Crystal & Symmetry & System & Theory & Remark & Magnetic moment per atom [Bohr magnetons per atom] & measured \\
\hline
tetragonal YMnRh2 intermetallic & P4/mmm & - & MVS & - & 1.20 & - \\
tetragonal Ti3WRu3Co intermetallic & P4mm & - & LDA & - & 0.05 & - \\
tetragonal Co4Fe3Ni intermetallic & P-4m2 & under 6 GPa & PBEsol & - & 1.76 & - \\
cubic thallium nickel fluoride TlNiF3 & Pm-3m & same cell size and shape as TlPdF3 & r2SCAN & - & 0.40 & unstrained TlNiF3 (6H, P63/mmc): saturation moment per atom = 0.084 μB (77 K) \\
Ta2VFe3 & R-3m & spins parallel & HSE06 & - & 1.07 & - \\
cubic CoCu4In intermetallic & F-43m & - & r²SCAN+rVV10 & doubtful: the cells may be in different spin or electronic states, so their differences needn't come from the stated change & 0.29 & - \\
monoclinic Cr2Cu2SbS6 & C2/m & two-up, one-down spin sequence & HSE06 & - & 0.11 & - \\
hexagonal NbCo2 intermetallic & P6_3/mmc & (10-10)-plane biaxial strain: -3% & HSE06 & - & 1.52 & - \\
monoclinic Fe2Au6Cu intermetallic & C2/m & - & r2SCAN & - & 0.79 & - \\
triclinic Fe4Co6Pd5Pt intermetallic & P-1 & - & PBEsol & - & 1.47 & - \\
monoclinic V3Ru2Fe2 intermetallic & C2/m & magnetic ordering: 120° spiral & rVV10 & - & 0.00 & - \\
CuAu-I-type PtMn & - & - & MS2 & - & 0.00 & - \\
hexagonal plutonium(III) fluoride & P6_3/mmc & uniaxial ε_[11-20] = +2.4%, ε⊥ = 0 & r2SCAN & - & 1.25 & - \\
B2 iron monoaluminide & - & [001], [110] shear strain component = +4.5% & r²SCAN+SOC & - & 0.41 & - \\
tetragonal manganese platinum nitride Mn3PtN & P-4m2 & - & PBEsol & - & 0.00 & - \\
orthorhombic manganese indium silicide Mn3In2Si & Cmmm & - & r²SCAN+rVV10 & doubtful: the cells may differ in a second way, such as a distortion that only some of them made, so their differences needn't come from the stated change & 1.50 & - \\
hexagonal Co3Ni intermetallic & P-6m2 & under 8 GPa & PBEsol & - & 1.34 & - \\
Nd2Ru2Al2C & C2/m & - & PBEsol & - & 0.96 & - \\
tetragonal CoRu2Ag intermetallic & P4/mmm & - & PBEsol & doubtful & 0.19 & - \\
tetragonal La2Fe2O3S2 & I4/mmm & (101)-layered antiferromagnetic order & PBEsol & - & 0.00 & - \\
triclinic chromium platinum fluoride CrPtF6 & P-1 & - & PBEsol & - & 0.25 & - \\
tetragonal barium vanadium oxide Ba3V2O7 & I4/mmm & (110)-layered antiferromagnetic order & r2SCAN & - & 0.00 & - \\
Sr2YFe3O9 & P-3m1 & - & HSE06 & - & 0.87 & - \\
murdochite-type Mg6MnO8 & - & uniaxial ε_[001] = +1%, ε⊥ = 0 & PBE0-1/3 & - & 0.20 & - \\